compound & space group & system & method & remark & result \\
\hline
4H-SiC & P63mc & interstitial Co, net spin 2 μB at charge +1 and 1 μB at charge 0, in a metastable form at charge +1 & HSE06 + one-dimensional multiphonon theory & one charge is never the lowest (negative U); from an extrapolated curve; other routes probably dominate; such values missed their lab check badly, and real capture can be far faster & electron trapping cross-section at 300 K, direct multiphonon mechanism, trap charge +1 before capture 5.6e-21 cm²; electron trapping cross-section at 150 K, direct multiphonon mechanism, trap charge +1 before capture 2.4e-21 cm²; electron trapping cross-section at 450 K, direct multiphonon mechanism, trap charge +1 before capture 1.8e-20 cm²; C$_n$ (300 K, direct multiphonon capture, defect charge q = +1 before capture) 1.1e-13 cm³/s; E$_a$ of the electron capture cross section around 300 K, defect initially in charge state +1 0.06 eV; hole capture cross-section σ$_p$ at 300 K via direct multiphonon emission, defect charge q = 0 before capture 2.8e-19 cm² \\
monoclinic zirconium dioxide & No. 14 & Rh on the Zr site, M$_{tot}$ = 1 μ_B at q = -2, M$_{tot}$ = 0 μ_B at q = -3 & HSE06 + one-dimensional multiphonon theory & one charge is never the lowest (negative U); such values missed their lab check badly, and real capture can be far faster & electron trapping cross-section at 300 K, direct multiphonon mechanism, trap charge -2 before capture 5.8e-21 cm²; electron trapping cross-section at 150 K, direct multiphonon mechanism, trap charge -2 before capture 3.6e-22 cm²; electron trapping cross-section at 450 K, direct multiphonon mechanism, trap charge -2 before capture 2.3e-20 cm²; C$_n$ (300 K, direct multiphonon capture, defect charge q = -2 before capture) 3.9e-14 cm³/s; E$_a$ of the electron capture cross section around 300 K, defect initially in charge state -2 0.09 eV \\
beta-Ga2O3 & C2/m & Te on O's site, on the O site with 3 Ga neighbours at a mean 1.91 Å, net spin 0 μB at charge +2 and 1 μB at charge +1 & r2SCAN + one-dimensional multiphonon theory with HSE06 coupling & a lower electronic state was found; one charge is never the lowest (negative U); from an extrapolated curve; other routes probably dominate; such values missed their lab check badly, and real capture can be far faster & electron trapping cross-section at 300 K, direct multiphonon mechanism, trap charge +2 before capture 3e-15 cm² \\
low quartz (silica) & - & Mg on the Si site, M$_{tot}$ = 1 μ_B at q = +1, M$_{tot}$ = 0 μ_B at q = 0 & HSE06 + one-dimensional multiphonon theory & it has rearranged away from the named sites; the same atoms are lower as another defect; such values missed their lab check badly, and real capture can be far faster & hole capture cross-section σ$_p$ at 300 K via direct multiphonon emission, defect charge q = 0 before capture 4.1e-15 cm²; hole capture cross-section σ$_p$ at 150 K via direct multiphonon emission, defect charge q = 0 before capture 5.9e-15 cm²; hole capture cross-section σ$_p$ at 450 K via direct multiphonon emission, defect charge q = 0 before capture 3.2e-15 cm²; nonradiative hole capture coefficient at 300 K, direct multiphonon emission, for a centre initially in charge state 0 2.3e-08 cm³/s; activation energy of the hole capture cross section near 300 K for charge state 0 -0.01 eV \\
monoclinic HfO2 & P21/c & Tc on Hf's site, net spin 3 μB at charge 0 and 2 μB at charge -1 & DD-r2SCAN + one-dimensional multiphonon theory with HSE06 coupling & from an extrapolated curve; depends on where the coupling is taken; such values missed their lab check badly, and real capture can be far faster & electron trapping cross-section at 300 K, direct multiphonon mechanism, trap charge 0 before capture 3.9e-18 cm² \\
bixbyite In2O3 & Ia-3 & Li on In's site, on the In site with 6 O neighbours at a mean 2.19 Å, net spin 1 μB at charge -1 and 0 μB at charge -2 & HISS + one-dimensional multiphonon theory with HSE06 coupling & one charge is never the lowest (negative U); other routes probably dominate; such values missed their lab check badly, and real capture can be far faster & electron trapping cross-section at 300 K, direct multiphonon mechanism, trap charge -1 before capture 7.1e-19 cm² \\
c-silicon & - & complex of substitutional C and interstitial H, M$_{tot}$ = 0 μ_B at q = +1, M$_{tot}$ = 1 μ_B at q = 0 & HSE06 + one-dimensional multiphonon theory & such values missed their lab check badly, and real capture can be far faster & hole capture cross-section σ$_p$ at 300 K via direct multiphonon emission, defect charge q = 0 before capture 8e-16 cm²; hole capture cross-section σ$_p$ at 150 K via direct multiphonon emission, defect charge q = 0 before capture 7.9e-16 cm²; hole capture cross-section σ$_p$ at 450 K via direct multiphonon emission, defect charge q = 0 before capture 7.6e-16 cm²; nonradiative hole capture coefficient at 300 K, direct multiphonon emission, for a centre initially in charge state 0 1.2e-08 cm³/s; activation energy of the hole capture cross section near 300 K for charge state 0 0.00 eV \\
zinc-blende SiGe & F-43m & Pt on Si's site, an ordered alloy, net spin 2 μB at charge 0 and 1 μB at charge -1 & r2SCAN + one-dimensional multiphonon theory with HSE06 coupling & the same atoms are lower as another defect; the spin is unsure; a lower electronic state was found; the carrier changes its orbital on the way; from an extrapolated curve; other routes probably dominate; such values missed their lab check badly, and real capture can be far faster & hole capture cross-section σ$_p$ at 300 K via direct multiphonon emission, defect charge q = -1 before capture 2.6e-17 cm² \\
zinc-blende indium phosphide & No. 216 & P vacancy, M$_{tot}$ = 1 μ_B at q = 0, M$_{tot}$ = 0 μ_B at q = -1 & HISS + one-dimensional multiphonon theory with HSE06 coupling & one charge is never the lowest (negative U); from an extrapolated curve; other routes probably dominate; such values missed their lab check badly, and real capture can be far faster & hole capture cross-section σ$_p$ at 300 K via direct multiphonon emission, defect charge q = -1 before capture 3.8e-21 cm² \\
beta-silicon nitride & No. 176 & interstitial Rh, M$_{tot}$ = 1 μ_B at q = +2, M$_{tot}$ = 2 μ_B at q = +1 & HSE06 + one-dimensional multiphonon theory & other routes probably dominate; such values missed their lab check badly, and real capture can be far faster & hole capture cross-section σ$_p$ at 300 K via direct multiphonon emission, defect charge q = +1 before capture 6.5e-22 cm²; hole capture cross-section σ$_p$ at 150 K via direct multiphonon emission, defect charge q = +1 before capture 4.8e-23 cm²; hole capture cross-section σ$_p$ at 450 K via direct multiphonon emission, defect charge q = +1 before capture 2.1e-21 cm²; nonradiative hole capture coefficient at 300 K, direct multiphonon emission, for a centre initially in charge state +1 7.6e-15 cm³/s; activation energy of the hole capture cross section near 300 K for charge state +1 0.08 eV \\
α-gallium nitride & - & interstitial Co, M$_{tot}$ = 3 μ_B at q = +2, M$_{tot}$ = 2 μ_B at q = +1 & HSE06 + one-dimensional multiphonon theory & other routes probably dominate; depends on where the coupling is taken; such values missed their lab check badly, and real capture can be far faster & hole capture cross-section σ$_p$ at 300 K via direct multiphonon emission, defect charge q = +1 before capture 6.7e-22 cm²; hole capture cross-section σ$_p$ at 150 K via direct multiphonon emission, defect charge q = +1 before capture 9.1e-23 cm²; hole capture cross-section σ$_p$ at 450 K via direct multiphonon emission, defect charge q = +1 before capture 2e-21 cm²; nonradiative hole capture coefficient at 300 K, direct multiphonon emission, for a centre initially in charge state +1 6.7e-15 cm³/s; activation energy of the hole capture cross section near 300 K for charge state +1 0.07 eV \\
w-aluminum nitride & - & Ni on the Al site, M$_{tot}$ = 2 μ_B at q = +1, M$_{tot}$ = 3 μ_B at q = 0 & HISS + one-dimensional multiphonon theory with HSE06 coupling & near or past the s-wave limit, so it only shows fast capture; depends on where the coupling is taken; such values missed their lab check badly, and real capture can be far faster & hole capture cross-section σ$_p$ at 300 K via direct multiphonon emission, defect charge q = 0 before capture 4.8e-14 cm² \\
IGZO & No. 10 & Pt on the Ga site, ordered cations, spin moment of 1 μB in the 0 charge state and 0 μB in the -1 charge state & HSE06 + one-dimensional multiphonon theory & from an extrapolated curve; other routes probably dominate; such values missed their lab check badly, and real capture can be far faster & hole capture cross-section σ$_p$ at 300 K via direct multiphonon emission, defect charge q = -1 before capture 2.7e-19 cm²; hole capture cross-section σ$_p$ at 150 K via direct multiphonon emission, defect charge q = -1 before capture 2.7e-20 cm²; hole capture cross-section σ$_p$ at 450 K via direct multiphonon emission, defect charge q = -1 before capture 1.5e-18 cm²; nonradiative hole capture coefficient at 300 K, direct multiphonon emission, for a centre initially in charge state -1 2.2e-12 cm³/s; activation energy of the hole capture cross section near 300 K for charge state -1 0.11 eV \\
wurtzite ZnO & P63mc & Li on Zn's site, net spin 1 μB at charge 0 and 0 μB at charge -1 & HISS + one-dimensional multiphonon theory with HSE06 coupling & this level is far from its measurements; such values missed their lab check badly, and real capture can be far faster & electron trapping cross-section at 300 K, direct multiphonon mechanism, trap charge 0 before capture 1.7e-21 cm² \\
sapphire (aluminum oxide) & - & S on the O site, M$_{tot}$ = 0 μ_B at q = +2, M$_{tot}$ = 1 μ_B at q = +1 & HSE06 + one-dimensional multiphonon theory & one charge is never the lowest (negative U); a lower electronic state was found; one vibration describes it poorly; such values missed their lab check badly, and real capture can be far faster & hole capture cross-section σ$_p$ at 300 K via direct multiphonon emission, defect charge q = +1 before capture 2.3e-18 cm²; hole capture cross-section σ$_p$ at 150 K via direct multiphonon emission, defect charge q = +1 before capture 2.6e-19 cm²; hole capture cross-section σ$_p$ at 450 K via direct multiphonon emission, defect charge q = +1 before capture 7e-18 cm²; nonradiative hole capture coefficient at 300 K, direct multiphonon emission, for a centre initially in charge state +1 1.9e-11 cm³/s; activation energy of the hole capture cross section near 300 K for charge state +1 0.07 eV \\
ordered Hf$_{0.5}$Zr$_{0.5}$O$_2$ & No. 7 & Y on the Hf site, total spin moment of 2 μB in the +1 charge state and 1 μB in the 0 charge state, with a metastable structure in the 0 charge state & r2SCAN + one-dimensional multiphonon theory with HSE06 coupling & the same atoms are lower as another defect; one charge would lose its carrier to a band; the host also self-traps holes; from an extrapolated curve; near or past the s-wave limit, so it only shows fast capture; such values missed their lab check badly, and real capture can be far faster & hole capture cross-section σ$_p$ at 300 K via direct multiphonon emission, defect charge q = 0 before capture 2.1e-17 cm² \\
diamond-cubic germanium & No. 227 & complex of a single vacancy and interstitial H, M$_{tot}$ = 0 μ_B at q = -1, M$_{tot}$ = 1 μ_B at q = -2 & HSE06 + one-dimensional multiphonon theory & the spin is unsure; from an extrapolated curve; other routes probably dominate; such values missed their lab check badly, and real capture can be far faster & electron trapping cross-section at 300 K, direct multiphonon mechanism, trap charge -1 before capture 8.1e-19 cm²; electron trapping cross-section at 150 K, direct multiphonon mechanism, trap charge -1 before capture 2.5e-21 cm²; electron trapping cross-section at 450 K, direct multiphonon mechanism, trap charge -1 before capture 8.1e-18 cm²; C$_n$ (300 K, direct multiphonon capture, defect charge q = -1 before capture) 2e-11 cm³/s; E$_a$ of the electron capture cross section around 300 K, defect initially in charge state -1 0.17 eV \\